Computed values

r²SCAN on r²SCAN+rVV10 geometries gives a surface F atom (bonded to Hf; 0.5 Å below the adsorbate-free surface's top heavy atom) beside intact adsorbed PH3 on monoclinic HfO₂(1̄11) fluorinated to 18.3 F atoms/nm² (adsorption density 0.76 nm⁻²) (remark: the surface is metastable, as it has a lower form; a bond of the surface opens) a ground-state Bader charge of F of -0.68 e and a F Bader charge (core-hole state, incl. hole charge) of 0.04 e.
r²SCAN on r²SCAN+rVV10 geometries gives an F atom (in a molecule with no bond to the surface; bonded to Cl; accepting 2 H bonds from O; one of 2 alike) of intact adsorbed ClF3 on hydroxylated α-Al2O3(0001), with 15.3 bridging OH per nm² (coverage 0.73 per nm²) a ground-state Bader charge of F of -0.53 e and a range of initial-state F 1s core-level shifts among like atoms (max − min) of 0.11 eV.